[DFT-PBEsol] orthorhombic TiSiO4 (Imm2), (110) surface, 9.7 Å thick film: average nearest-neighbor distance = 1.653 Å, film thickness (nucleus to nucleus) = 9.305 Å, closest atom–atom distance = 1.545 Å
[DFT-PBEsol] cubic palladium telluride (PdTe2) (Pa-3), (111) surface, 3.8 Å thick film: average nearest-neighbor distance = 2.835 Å, film thickness (nucleus to nucleus) = 1.824 Å, closest atom–atom distance = 2.835 Å
[DFT-PBEsol] monoclinic scandium yttrium oxide (ScYO3) (C2/m), (100) surface, 17.5 Å thick film: average nearest-neighbor distance = 2.107 Å, film thickness (nucleus to nucleus) = 15.92 Å, closest atom–atom distance = 1.959 Å
[DFT-PBE] Cu2SnS3 (Cc), (010) surface, 5.8 Å film: average nearest-neighbor distance = 2.300 Å, film thickness (nucleus to nucleus) = 4.196 Å, closest atom–atom distance = 2.249 Å
[DFT-PBE] tetragonal intermetallic FeCoPd (I4mm), (100) surface, 4.2 Å thick film: average nearest-neighbor distance = 2.413 Å, film thickness (nucleus to nucleus) = 3.407 Å, closest atom–atom distance = 2.272 Å
[DFT-PBEsol] orthorhombic manganese arsenide (MnAs) (Pnma), (100) surface, 10.8 Å thick film: average nearest-neighbor distance = 2.388 Å, film thickness (nucleus to nucleus) = 10.79 Å, closest atom–atom distance = 2.344 Å
[DFT-PBEsol] tetragonal intermetallic FeCoNi (I4mm), (100) surface, 6.1 Å thick film: average nearest-neighbor distance = 2.372 Å, film thickness (nucleus to nucleus) = 4.756 Å, closest atom–atom distance = 2.322 Å
[DFT-PBEsol] orthorhombic NiGe, (010) surface, 3.5 Å thick film: average nearest-neighbor distance = 2.356 Å, film thickness (nucleus to nucleus) = 2.644 Å, closest atom–atom distance = 2.356 Å
[PBE+D3(BJ)] rhombohedral InGaSSe (R3m), sheet, number of layers: 3: average nearest-neighbor distance = 2.513 Å, height difference Δz between the highest and lowest atoms = 21.05 Å, average layer-to-layer distance = 8.006 Å
[DFT-r2SCAN] orthorhombic ordered Ga0.5Al0.5Sb (Pmc21), (010) surface, 22.5 Å thick film: average nearest-neighbor distance = 2.651 Å, film thickness (nucleus to nucleus) = 20.61 Å, closest atom–atom distance = 2.590 Å
[DFT-PBEsol] Ta3Br4Cl4, sheet: average nearest-neighbor distance = 2.509 Å, height difference Δz between the highest and lowest atoms = 3.624 Å, lattice constant a = 6.826 Å, b lattice parameter = 6.855 Å, average distance from Br to its 2 nearest neighbors = 2.648 Å, average distance from Cl to its 2 nearest neighbors = 2.445 Å
[DFT-PBE] orthorhombic molybdenum chromium silicide (MoCr2Si6) (C222), (001) surface, 19.3 Å thick film (remark: doubtful): average nearest-neighbor distance = 2.461 Å, film thickness (nucleus to nucleus) = 17.37 Å, closest atom–atom distance = 2.364 Å